DFT results

compound & symmetry & system & method & remark & result \\
\hline
TiC & P6$_{3}$/mmc, #194 & P = 4 GPa & LDA & - & density of states within about 0.2 eV of the Fermi level 0.260 states/eV per atom; mean Fermi velocity 4.257 10⁵ m/s \\
Ga$_{2}$PSb & P3m1, #156 & 12% unlike-species pairs, P3m1 ordering & r2SCAN & - & formation energy -0.28 eV/atom \\
TaW$_{2}$S$_{4}$Se$_{2}$ & P3m1, #156 & +1.5% isotropic strain within the (0001) plane & rMGGAC & - & density of states within about 0.2 eV of the Fermi level 0.264 states/eV per atom \\
InNbF$_{8}$ & Amm2, #38 & - & DD-RSH-CAM & - & calculated smallest direct gap 9.761 eV; median energy of the optical transitions 16.22 eV \\
TiVAl & I4mm, #107 & at the lattice parameters of CoVAl & r2SCAN & - & magnetic moment 0.22 μB/atom \\
MgAl2PbO6 & P-3m1 & - & r²SCAN+D3(BJ) & - & density 5.596 g/cm³; mean distance to the nearest neighbour 1.915 Å; lattice constant a 3.146 Å; mean distance from the Pb site to its 6 nearest neighbours 2.156 Å \\
Fe2Ir2Co2GaSi & P-4m2 & - & MS-B86bl & - & density of states within about 0.2 eV of the Fermi level 0.437 states/eV per atom; spin polarisation near the Fermi level -35.25 %; largest spin moment on one atom 2.984 μB \\
Sn$_{3}$Ge$_{2}$C$_{7}$ & P3m1, #156 & - & PET-OMat-S (machine-learned potential) & - & lowest optical phonon at the zone centre (negative if imaginary) 30.80 cm⁻¹ \\
Sr$_{5}$Te$_{4}$Se & C2/m, #12 & - & r2SCAN & - & hole mass (harmonic mean over directions) 0.401 m_e \\
AlSbSe$_{4}$ & C2/m, #12 & - & rVV10 & - & density of states within about 0.2 eV of the Fermi level 0.425 states/eV per atom \\
MgPbZn$_{2}$Se$_{2}$S$_{2}$ & Cm, #8 & - & PET-OMat-S+D3(BJ) (machine-learned potential) & - & lowest optical phonon at the zone centre (negative if imaginary) 27.64 cm⁻¹ \\
Mo$_{2}$Br$_{7}$Cl & Cm, #8 & - & rVV10 & - & magnetic moment 0.20 μB/atom \\
ZrTiFe$_{2}$Ir$_{2}$Al$_{2}$ & P$\bar{4}$m2, #115 & - & LDA & doubtful: it includes the strain energy of another functional's geometry & formation energy -0.76 eV/atom \\
Na$_{2}$LiAg$_{3}$C$_{6}$ & R32, #155 & - & PET-OMat-S+D3(BJ) (machine-learned potential) & - & elastic constant C44 1.56 GPa; Poisson's ratio (Hill average) 0.305 \\
LaLi$_{3}$Al$_{2}$ & P6/mmm, #191 & uniaxial [11$\bar{2}$0] strain of -0.5% & PBEsol & - & calculated band gap 0.00 eV \\
Pd$_{2}$CuAl & P4/mmm, #123 & - & HSE06 & - & calculated band gap 0.00 eV \\
TiCoPtZn & F$\bar{4}$3m, #216 & at the lattice parameters of TiCoNiZn & HSE06 & - & magnetic moment 0.25 μB/atom \\
Ba$_{3}$GaAlSn$_{2}$ & Imm2, #44 & - & r2SCAN & - & lattice constant a 4.604 Å; lattice constant b 5.257 Å; lattice constant c 20.56 Å; density 4.979 g/cm³; mean distance to the nearest neighbour 3.059 Å \\
Ga$_{5}$H$_{9}$ & I4mm, #107 & P = 0.5 GPa & GW (G0W0 from PBEsol) & - & onset of strong absorption (10 per μm) 4.471 eV; reflectance at 589 nm 12.16 %; refractive index at 589 nm 2.071; extinction coefficient at 589 nm 0.000; refractive index at 193 nm 2.175; extinction coefficient at 193 nm 1.369 \\
Zr$_{4}$PtCu & I422, #97 & -2% isotropic strain within the (100) plane & BEEF-vdW & - & density of states within about 0.2 eV of the Fermi level 1.127 states/eV per atom; energy relative to the unstrained cell 7.314 meV/atom; mean in-plane stress, positive in tension -2.918 GPa \\
Hf5RhRu4 & P4/mmm & - & PBEsol & - & volume 16.5 Å³/atom \\
Li$_{2}$InGaSe$_{2}$Te$_{2}$ & P1, #1 & - & WC & doubtful: it includes the strain energy of another functional's geometry & energy relative to the C2 order 40.25 meV/atom \\
Sb$_{3}$AuO$_{6}$ & P2/m, #10 & - & PBEsol & - & density 7.388 g/cm³; mean distance to the nearest neighbour 2.090 Å; lattice constant a 4.003 Å; lattice constant b 5.486 Å; lattice constant c 6.821 Å; β of the conventional cell 98.93 ° \\
MoWPt$_{4}$Si$_{6}$ & Pm, #6 & - & WC & - & density of states within about 0.4 eV of the Fermi level 0.217 states/eV per atom \\